{"formula": "amorphous indium gallium oxide with an atomic In:Ga ratio of 3:1", "case": "O atom (neighbours Ga at 1.81 Å (which has 4 O), In at 2.12 Å (5 O), In at 2.16 Å (5 O); 3.39 Å from the defect) at an O vacancy (charge 0; the missing O was bonded to 4 In; nearest metals In at 1.9 Å, In at 2.1 Å, In at 2.3 Å, In at 3.0 Å and Ga at 3.2 Å), broadened by 1 eV, energy scale aligned to the experimental peak of ZnO", "xc": "r²SCAN with half a core hole", "remark": "such values missed their lab check; a learned potential made the glass; it may ionize in a larger cell", "onset energy of the oxygen K-edge NEXAFS spectrum at the 0.25 Mb level [eV]": 531.73, "O K-edge XAS centroid (528–548 eV) [eV]": 538.71, "E_peak (O K-edge XAS, peak 1 of 2) [eV]": 534.4, "E_peak (O K-edge XAS, 2nd of 2 peaks) [eV]": 546.2}
{"formula": "W (wolfram)", "sg": "Im-3m, no. 229", "case": "free-standing 0.67 nm thick (110) film, 3 atomic planes, ordered array of 7 Cl adatoms per nm² on the upper surface, at 300 K, current flow in the [1-1-1] direction", "xc": "r²SCAN", "remark": "not checked against measurements; the adsorbed atoms are so close that they probably repel and overlap", "ballistic-limit G/W [G₀/nm]": 8.92, "ballistic conductance normalised to cross-sectional area [×10¹⁵ S/m²]": 1.03, "ballistic conductance per area normalized to the bulk value": 1.23, "relative conductivity σ/σ_bulk (constant-τ approximation, same τ for both)": 0.717, "fraction of the adsorbate-free film's ballistic conductance along the same lattice direction": 0.764}
{"formula": "gas-phase reaction Ru(C2H5)Cp(CO)2 + Si(OH)(NH2)3 → Ru(OSi(NH2)3)Cp(CO)2 + C2H6", "case": "second reactant: a molecular model of a silanol on nitride; surface modeled: silicon nitride", "xc": "ωB97X-D3(BJ)", "entropy of activation at 298 K and 1 bar (singlet pathway, from separated reactants) [J/(mol K)]": -189.4, "vibrational zero-point component of Δ‡H on the singlet PES referenced to the separated reactants [kJ/mol]": -10.3}
{"formula": "amorphous oxide with a metal composition of In:Ga:Zn = 1:4:1", "case": "Zn atom (bonded to 4 O; 3.91 Å from the defect) at an O vacancy (charge 0; the missing O was bonded to 3 Ga; nearest metals Ga at 1.5 Å, Ga at 1.7 Å, Ga at 2.3 Å, Ga at 3.1 Å and Zn at 3.1 Å)", "xc": "LAK on r²SCAN geometries", "remark": "such values missed their lab check; a learned potential made the glass", "⁶⁷Zn quadrupolar coupling constant C_Q [MHz]": 46.3}
{"formula": "gas-phase ion-pair formation e⁻ + Nb(NMe2)2 → Nb(NMe2)⁺ + NMe2⁻ + e⁻", "xc": "r²SCAN-D4//ωB97X-D3(BJ)", "remark": "not checked against measurements", "thermodynamic threshold energy at 0 K [eV]": 9.09}
{"formula": "NbAu₂", "sg": "P6/mmm, no. 191", "xc": "r²SCAN+SOC + Boltzmann transport", "remark": "the same calculation in r2SCAN missed its lab check; the phonons aren't converged; the lattice has imaginary phonons at 295 K in one or more functionals", "electron-phonon resistivity at 373 K along [100] [micro-ohm cm]": 36.0, "phonon-limited electrical resistivity along c at 373 K [micro-ohm cm]": 22.9, "direction-averaged phonon-limited resistivity at 373 K [micro-ohm cm]": 30.2}
{"formula": "4H-carborundum", "sg": "P6₃mc, no. 186", "case": "point defect Be_C, Wyckoff 2a site, 4-fold coordinated by Si, mean neighbour distance 1.89 Å", "xc": "r²SCAN with HSE06 band edges", "remark": "an unsure finite-size correction; the host's gap may be too narrow", "(4+/3+) charge transition level above the VBM [eV]": 0.75, "(4+/3+) charge transition level below the CBM [eV]": 2.38, "(3+/+) charge transition level above the VBM [eV]": 0.98, "(3+/+) charge transition level below the CBM [eV]": 2.16}
{"formula": "one chlorine atom incorporated on the ruthenium sublattice of RuAl at 4.3 Å below the aluminum-terminated (100) face", "xc": "rev-vdW-DF2", "vertical position of Cl above the clean surface's outermost atoms [angstrom]": -4.58, "off-center displacement of Cl [angstrom]": 0.52, "shortest Cl–Al distance [angstrom]": 2.35, "shortest Cl–Ru distance [angstrom]": 2.64, "q_Bader(Cl) [e]": -0.88, "greatest distance moved by a host atom [angstrom]": 0.28}
{"formula": "Ca2In", "sg": "Pnma", "case": "r2SCAN structure, axes b < a < c", "xc": "LAK", "ballistic conductance per unit area across the (001) plane [×10¹⁵ S/m²]": 0.150, "ballistic conductance per unit area across the (100) plane [×10¹⁵ S/m²]": 0.212, "ballistic conductance per unit area across the (010) plane [×10¹⁵ S/m²]": 0.243, "ballistic conductance per unit area across the (110) plane [×10¹⁵ S/m²]": 0.226, "ballistic conductance per unit area across the (101) plane [×10¹⁵ S/m²]": 0.188, "ballistic conductance per unit area across the (011) plane [×10¹⁵ S/m²]": 0.222}
{"formula": "amorphous Ta2O5 with 4.7 OH per nm²", "case": "reaction Ru(EtCp)(dmpd) → Ru(EtCp)* + dmpd* (Ru(EtCp)(dmpd) = (2,4-dimethylpentadienyl)(ethylcyclopentadienyl)ruthenium), 1.27 nm² cell", "xc": "r²SCAN+rVV10", "remark": "not checked against measurements; one patch of a glass that a learned potential made; the slab has a lower form", "final-state energy with products adsorbed, relative to reactants at infinite separation [eV]": 1.35}
{"formula": "amorphous oxide with a metal composition of In:Ga:Zn = 2:1:1", "case": "O atom (bonded to 2 In, 1 Ga and 1 Zn; 3.01 Å from the defect) at interstitial H (charge +1; as a hydroxyl; nearest metals In at 2.5 Å, Ga at 2.7 Å, In at 2.7 Å, In at 2.8 Å and In at 3.1 Å)", "xc": "LAK on r²SCAN geometries", "remark": "such values missed their lab check; a learned potential made the glass", "¹⁷O QCC (C_Q) [MHz]": -3.58}
{"formula": "reaction CoCp(CO)* → Co(CO)* + (Cp)* on Si-terminated CoSi2(111)", "xc": "rev-vdW-DF2", "remark": "this method missed its lab check", "activation energy (E_a) relative to the adsorbed reactant state [eV]": 0.43}
{"formula": "organosilicate glass (SiCOH) with CH3/Si = 1/3 (Si₃₀C₁₀O₅₅H₃₀ model)", "case": "reaction Si-CH3 + HF → Si-F + CH4 of one molecule with one Si-CH3 bond, a single 1.83 Å bond, picked for its low product energy, between the attacked Si (bound to 3 O, 1 C) and the leaving C (bound to 3 H, 1 Si, angles to the bond 110°, 111°, 112°)", "xc": "PBE0-D3(BJ) on r²SCAN+rVV10 geometries", "remark": "the same calculation in r2SCAN+rVV10 missed its lab check on reaction energies; the glass is a bond-switching model", "reaction energy ΔE (from the isolated molecule and bare glass, byproduct released as gas, negative if favorable) [eV]": -1.46}
{"formula": "product complex for the gas-phase ligand-exchange reaction InF₃ + AlH(CH₃)₂ → InHF₂ + Al(CH₃)₂F", "case": "singlet state", "xc": "ωB97X-D3(BJ)", "Al-F internuclear distance for the bond formed in going from reactants to products [angstrom]": 1.82, "Mayer bond order for the aluminum–fluorine bond established in the course of the reaction": 0.62}
{"formula": "gas-phase reaction ZrCl4 + HF → ZrFCl3 + HCl", "xc": "ωB97M(2)//PBE0-D3(BJ)", "remark": "not checked against measurements", "enthalpy of reaction at 298 K [kJ/mol]": -23.4}
{"formula": "the gas-phase dissociative ionization e⁻ + TiCl3(OAc) → TiCl2(OAc)⁺ + Cl + 2 e⁻", "xc": "B2GP-PLYP-D3(BJ)//ωB97X-D3(BJ)", "remark": "not checked against measurements", "thermodynamic threshold energy at 0 K [eV]": 11.19}